compound, case, theory, remark, "mean QTAIM (Bader) atomic charge in the starting surface, surface Al subsequently bonded to 1 added Cl [e]", "⟨q_Bader⟩ after modification, surface Al coordinated by 1 added Cl [e]", pre-modification average Al–O back-bond distance (bonds that remain unbroken) at surface Al sites that bind 1 added Cl [Å], "avg. Al-O back bond length, modified surface, intact bonds, surface Al with 1 added Cl [Å]"
initially clean α-Al2O3(0001) surface with 7.3 O atoms per nm² each replaced by 2 Cl, 1.37 nm² cell, r²SCAN+rVV10, "a rebuilt layer, which a real surface needn't reach", 2.60, 2.58, 1.901, 1.875